Computed values

r2SCAN on HSE06 geometries gives C on B's site next to Mg on B's site in BN (F-43m) (charge -1, spin 1/2, about C1 symmetry) (remark: this charge is never the stable one) a net spin magnetization summed over all B sites of 0.19 electrons, a net spin magnetization summed over all C sites of 0.56 electrons, a net spin magnetization summed over all Mg sites of 0.01 electrons and a net spin magnetization summed over all N sites of 0.25 electrons.